First-principles data

* α-quartz SiO2(10-10) with 7.6 vicinal silanols per nm², etch step (*O)3Si(OH) + H2O(g) + H2O(g) → (*O)2Si(OH)2 + *OH + H2O(g) (H2O breaking the Si-O back bond, with a second H2O as the proton's relay), 1.31 nm² cell: transition-state theory on rev-vdW-DF2//r2SCAN+rVV10 (remark: r2SCAN+rVV10 missed its lab check on barriers; a lower path may exist; the products lie above the transition state) common logarithm of the rate coefficient in s⁻¹ for crossing the barrier from the adsorbed state at 25 °C -27.7, common logarithm of the rate coefficient in s⁻¹ for crossing the barrier from the adsorbed state at 250 °C -10.5, common logarithm of the rate coefficient in s⁻¹ for crossing the barrier from the adsorbed state at 600 °C -1.4
* Rh(111) with a terrace F density of 1.0 per nm², etch step *RhF3 + *F → RhF4(g) (the Rh is an adatom, and takes F from the terrace), 0.99 nm² cell: transition-state theory on r2SCAN+rVV10 (remark: not checked against measurements; a higher saddle may lie on the way; r2SCAN+rVV10's magnetism here may be an artefact; the initial surface has a lower form; the products lie above the transition state) log10 k for crossing the barrier at 25 °C (k in s⁻¹) 8.3, log10 k for crossing the barrier at 250 °C (k in s⁻¹) 10.4, log10 k for crossing the barrier at 600 °C (k in s⁻¹) 11.5
* NH2/NH-terminated β-Si3N4(0001) (6.0 and 6.0 nm⁻², respectively), reaction N-H* + N-Ta(NMe2)4* → (N)2Ta(NMe2)3* + HNMe2 (later ligand exchange; following N-H* + Ta(NMe2)5 → N-Ta(NMe2)4* + HNMe2; the grafted Ta is bonded to one NH of the surface), 1.50 nm² cell: transition-state theory on RPBE//r2SCAN+rVV10 (remark: r2SCAN+rVV10 missed its lab check on barriers; may be largely strain) log₁₀ k at 100 °C (barrier crossing, k in s⁻¹) -9.3, log₁₀ k at 200 °C (barrier crossing, k in s⁻¹) -4.6, log₁₀ k at 300 °C (barrier crossing, k in s⁻¹) -1.6, log₁₀ k at 400 °C (barrier crossing, k in s⁻¹) 0.6
* otherwise clean AlAs(110), reaction CH3* → CH2* + H* (decomposition of an adsorbed fragment; the group's H moves to a surface Al atom that is two bonds from its site, and its C atom bonds to a surface As atom that is bonded to its site) at two bonded surface atoms (Al-CH3 and As-H), 1.36 nm² cell: transition-state theory on HSE06-D3(BJ)//r2SCAN+rVV10 (remark: r2SCAN+rVV10 missed its lab check on barriers) log₁₀ k at 400 °C (barrier crossing, k in s⁻¹) -10.4, log₁₀ k at 550 °C (barrier crossing, k in s⁻¹) -6.2, log₁₀ k at 700 °C (barrier crossing, k in s⁻¹) -3.3
* H-covered Si(001)-2×1, reaction GaCH3(g) + H* → GaH(CH3)* (insertion in a surface bond) at a surface Ge atom next to Ge, 2.36 nm² cell: transition-state theory on r2SCAN+rVV10 (remark: not checked against measurements) common logarithm of the rate coefficient in s⁻¹ for reaction from the adsorbed state at T = 800 °C 9.0, common logarithm of the rate coefficient in s⁻¹ for reaction from the adsorbed state at T = 1000 °C 9.5
* bare amorphous Al2O3, ligand transfer O* + COF2 → O-COF* + F*, which hands F to a top Al atom (originally bonded to 3 O), 1.11 nm² cell: transition-state theory on r2SCAN+rVV10 (remark: not checked against measurements; a higher saddle may lie on the way; one patch of a glass that a learned potential made; the saddle covers only a later part of the step) log10 of the unimolecular rate constant in s⁻¹ at 150 °C, adsorbed state to transition state 8.8, log10 of the unimolecular rate constant in s⁻¹ at 250 °C, adsorbed state to transition state 9.5, log10 of the unimolecular rate constant in s⁻¹ at 350 °C, adsorbed state to transition state 9.9
* Nb(110) with 3.3 F per nm² on its terrace, etch step *NbF + *F → NbF2(g) (the Nb is an adatom, and takes F from the terrace), 1.23 nm² cell: transition-state theory on rev-vdW-DF2//r2SCAN+rVV10 (remark: not checked against measurements; a higher saddle may lie on the way; the products lie above the transition state) log10 k for crossing the barrier at 25 °C (k in s⁻¹) 7.4, log10 k for crossing the barrier at 250 °C (k in s⁻¹) 9.8, log10 k for crossing the barrier at 600 °C (k in s⁻¹) 11.1
* NH2/OH/NH-terminated a-Si2N2O (1.7, 3.4 and 3.4 groups/nm², respectively), etch step (*N)(*O)2Si(OH) + H2O(g) + H2O(g) → (*O)2Si(OH)2 + *NH + H2O(g) (H2O breaking the Si-N back bond, with a second H2O as the proton's relay), at the Si that starts bonded to O at 1.62, O at 1.63, O at 1.63 and N at 1.71 Å, whose 1.71 Å bond breaks, 1.18 nm² cell: transition-state theory on RPBE//r2SCAN+rVV10 (remark: r2SCAN+rVV10 missed its lab check on barriers; a higher saddle may lie on the way; a lower path may exist; its edge-sharing tetrahedra may be unusually reactive; one patch of a glass that a learned potential made; one site of one small amorphous model; the surface is metastable, as it has a lower form) common logarithm of the rate coefficient in s⁻¹ for crossing the barrier from the adsorbed state at 25 °C -19.2, common logarithm of the rate coefficient in s⁻¹ for crossing the barrier from the adsorbed state at 250 °C -6.2, common logarithm of the rate coefficient in s⁻¹ for crossing the barrier from the adsorbed state at 600 °C 0.7
* otherwise H-covered Al0.5Ga0.5N(0001), reaction NH2* + H* → NH3(g) (recombinative desorption) at two neighbouring top atoms (Ga-NH2 and Ga-H), H on three top atoms in four, 1.02 nm² cell: transition-state theory on rev-vdW-DF2//r2SCAN+rVV10 (remark: r2SCAN+rVV10 missed its lab check on barriers; one random arrangement of the alloy; the products lie above the transition state; the surface rearranged as it relaxed) lg k (k in s⁻¹) from the initial state at 700 °C 5.4, lg k (k in s⁻¹) from the initial state at 900 °C 6.9, lg k (k in s⁻¹) from the initial state at 1100 °C 7.9
* a-HfO2 surface with an areal OH density of 6.7 × 10¹⁴ cm⁻², reaction O-AlCl2* + H2O → O-AlCl(OH)* + HCl (co-reactant's ligand exchange; following O-H* + AlCl3 → O-AlCl2* + HCl; the grafted Al is bonded to one O and one OH of the surface), 1.19 nm² cell: transition-state theory on HSE06-D3(BJ)//r2SCAN+rVV10 (remark: r2SCAN+rVV10 missed its lab check on barriers; a lower path may exist; one patch of a glass that a learned potential made; the barrier may be largely the molecule's release from another site; the products lie above the transition state) common logarithm of the rate coefficient in s⁻¹ for reaction from the adsorbed state at T = 300 °C 3.8, common logarithm of the rate coefficient in s⁻¹ for reaction from the adsorbed state at T = 400 °C 5.2
* GaF3(01-12) surface with one added formula unit of GaF3, ligand transfer F* + Hacac → acac* + HF, which hands acac to the added Ga atom (originally bonded to 6 F), 2.01 nm² cell: transition-state theory on r2SCAN+rVV10 (remark: this method missed its lab check on barriers; a bond has opened before the start, over an unknown barrier; a higher saddle may lie on the way; the barrier may be largely the molecule's release from another site; the products lie above the transition state) log10 of the unimolecular rate constant in s⁻¹ at 150 °C, adsorbed state to transition state -4.2, log10 of the unimolecular rate constant in s⁻¹ at 250 °C, adsorbed state to transition state -1.0, log10 of the unimolecular rate constant in s⁻¹ at 350 °C, adsorbed state to transition state 1.3
* hydroxylated bixbyite Y2O3(111) (3.1 bridging OH nm⁻²), reaction O-H* + AlMe3 → O-AlMe2* + CH4 (first ligand exchange), 1.94 nm² cell: transition-state theory on ωB97M-V//r2SCAN+rVV10 (remark: r2SCAN+rVV10 missed its lab check on barriers; a lower path may exist) log10 of the rate coefficient in s⁻¹ for crossing the barrier out of the adsorbed state at 100 °C -7.6, log10 of the rate coefficient in s⁻¹ for crossing the barrier out of the adsorbed state at 200 °C -3.3, log10 of the rate coefficient in s⁻¹ for crossing the barrier out of the adsorbed state at 300 °C -0.5, log10 of the rate coefficient in s⁻¹ for crossing the barrier out of the adsorbed state at 400 °C 1.5
* Co(0001) clean surface, reaction AlMe2* → AlMe* + Me* (further dissociation; following AlMe3 → AlMe2* + Me*; the grafted Al is bonded to three Co of the surface), 0.84 nm² cell: transition-state theory on rev-vdW-DF2//r2SCAN+rVV10 (remark: not checked against measurements) log k (base 10, s⁻¹) relative to the beginning of the reaction pathway, T = 100 °C 11.0, log k (base 10, s⁻¹) relative to the beginning of the reaction pathway, T = 200 °C 11.2, log k (base 10, s⁻¹) relative to the beginning of the reaction pathway, T = 300 °C 11.3, log k (base 10, s⁻¹) relative to the beginning of the reaction pathway, T = 400 °C 11.4
* hydroxylated monoclinic ZrO2(001), with 7.5 bridging OH per nm², reaction O-Zr(C5H5)(NMe2)2* + H2O → O-Zr(C5H5)(NMe2)(OH)* + HNMe2 (co-reactant's ligand exchange; following O-H* + ZrCp(NMe2)3 → O-Zr(C5H5)(NMe2)2* + HNMe2; the grafted Zr is bonded to two O and one OH of the surface), 1.07 nm² cell: transition-state theory on rev-vdW-DF2//r2SCAN+rVV10 (remark: r2SCAN+rVV10 missed its lab check on barriers; a higher saddle may lie on the way; the barrier may be largely the molecule's release from another site) common logarithm of the rate coefficient in s⁻¹ for reaction from the adsorbed state at T = 300 °C 5.4, common logarithm of the rate coefficient in s⁻¹ for reaction from the adsorbed state at T = 400 °C 6.5
* bare AlN(10-10), etch step CCl4(g) → CCl3 (on 2 Al) + Cl (on 1 Al), where the CCl3 is held only through its Cl, with no bond from its C to the surface (CCl4 breaking its C-Cl bond), 0.93 nm² cell: transition-state theory on HSE06-D3(BJ)//r2SCAN+rVV10 (remark: not checked against measurements) common logarithm of the rate coefficient in s⁻¹ for crossing the barrier from the adsorbed state at 25 °C 4.1, common logarithm of the rate coefficient in s⁻¹ for crossing the barrier from the adsorbed state at 250 °C 7.9, common logarithm of the rate coefficient in s⁻¹ for crossing the barrier from the adsorbed state at 600 °C 10.0
* bare InP(110) surface, reaction TiCl4 → TiCl3* + Cl* (dissociative adsorption), 1.47 nm² cell: transition-state theory on rev-vdW-DF2//r2SCAN+rVV10 (remark: r2SCAN+rVV10 missed its lab check on barriers) log10 of the rate coefficient in s⁻¹ for crossing the barrier out of the adsorbed state at 100 °C 10.4, log10 of the rate coefficient in s⁻¹ for crossing the barrier out of the adsorbed state at 200 °C 10.9, log10 of the rate coefficient in s⁻¹ for crossing the barrier out of the adsorbed state at 300 °C 11.2, log10 of the rate coefficient in s⁻¹ for crossing the barrier out of the adsorbed state at 400 °C 11.5